Computed values

[r2SCAN+D3(BJ)] Mg2HgZnTe3Se (Pm) (remark: doubtful: it includes the strain energy of another functional's geometry): mixing energy relative to Mg2HgZnTe4 and Mg2HgZnSe4 in the Pmm2 structure = 9.041 meV/atom